## H⁺-coupled one-electron reduction of aqueous [TiF(OH)(H2O)4]²⁺ to [TiF(H2O)5]²⁺
PBE0-D3(BJ)/SMD//B3LYP-D4 with no outer waters results
remark: the same calculation in ωB97M-V/SMD missed its lab check; the method's mean absolute error on like measurements is 0.38 V
standard reduction potential vs. SHE: 0.57 V

## amorphous-phase Ga2O3, H atom (of a hydroxyl; nearest O at 0.979 and 1.84 Å; its O has Ga at 1.88 Å (which has 4 O), Ga at 1.93 Å (5 O)) at an O vacancy holding two H (charge +2; as one H on metal and a hydroxyl; the missing O was bonded to 3 Ga; nearest metals Ga at 1.9 Å, Ga at 2.3 Å, Ga at 2.5 Å, Ga at 2.7 Å and Ga at 2.9 Å)
LAK on r²SCAN geometries results
remark: such values missed their lab check, which had only other elements; a learned potential made the glass
²H quadrupolar coupling constant (C_Q): 0.246 MHz
EFG asymmetry parameter η: 0.11